[DFT-PBEsol] Ti2AlC in R-3m, rhombohedral, neutral aluminum-on-titanium antisite (Al_Ti), periodic cell with 28 atoms: average DOS within approximately ±0.4 eV of the Fermi level = 0.448 states/eV per atom